HSE06 gives a neutral missing Ge atom (next to 1 Si and 3 Sn) in Sn4SiGe3 (Pm) (32-atom cell, from the pure elements) (remark: doubtful: it includes the strain energy of another functional's geometry) a ΔE_f of 1.19 eV. r2SCAN+rVV10 predicts that a neutral missing Co atom in SrCo2N2 (I4/mcm) (30-atom cell, from the pure elements) has a ΔE_f of 0.87 eV.